DFT results

| crystal | symmetry | functional | formation energy [eV per atom] |
|---|---|---|---|
| Zn<sub>4</sub>CuAsTe<sub>3</sub> | P6<sub>3</sub>mc | HSE06+D3 | -0.3 |
| CsS<sub>2</sub>O<sub>3</sub> | C2 | r2SCAN+rVV10 | -1.5 |
| GeAs2-type SiP<sub>2</sub> | - | r2SCAN meta-GGA | -0.2 |
| Al<sub>4</sub>RhLi<sub>3</sub> | R3m | r2SCAN meta-GGA | -0.5 |
| Ge<sub>2</sub>As<sub>2</sub>Se<sub>3</sub>S<sub>2</sub> | P-3m1 | optB86b-vdW | -0.2 |
| ThBaO<sub>3</sub> | Imma | r2SCAN meta-GGA | -3.6 |
| selenospinel Rh<sub>2</sub>CuSe<sub>4</sub> | - | r2SCAN meta-GGA | -0.5 |
| Al<sub>5</sub>Pt<sub>3</sub>Si | C2/c | r2SCAN meta-GGA | -0.9 |
| InSeCl | Pmmn | HSE06+D3 | -0.9 |
| Pt<sub>2</sub>TaLi | I4/mmm | r2SCAN meta-GGA | -0.7 |
| cubic perovskite CsHgF3 | Pm-3m | r2SCAN meta-GGA | -2.2 |
| AlKPo<sub>2</sub> | I4/mcm | r2SCAN+rVV10 | -0.7 |
| pyrite PtP<sub>2</sub> | - | r2SCAN meta-GGA | -0.8 |
| MnLiN | R-3m | r2SCAN meta-GGA | -0.5 |
| NbSr<sub>2</sub>O<sub>4</sub> | Pbam | r2SCAN+rVV10 | -3.0 |
| ZnSr<sub>2</sub>SiC<sub>6</sub> | P-6m2 | r2SCAN meta-GGA | -0.3 |